First-principles data

| formula | space group | system | method | remark | result |
|---|---|---|---|---|---|
| RuZn<sub>4</sub>(110) slab | I4/m | 17.7-Å-thick slab | HISS | - | work function 3.41 eV |
| LaAuBi | P6<sub>3</sub>/mmc | neutral Bi vacancy, supercell size: 36 atoms, reference: pure elements | r2SCAN+rVV10 | doubtful: it includes the strain energy of another functional's geometry | defect formation energy 2.94 eV |
| NaVF<sub>4</sub> | P2<sub>1</sub>/c | - | r²SCAN | - | volume 12.7 Å³ per atom |
| Cd2GeTe4 | I-42m | - | r²SCAN | doubtful | hole mass (harmonic mean over directions) 0.382 m_e |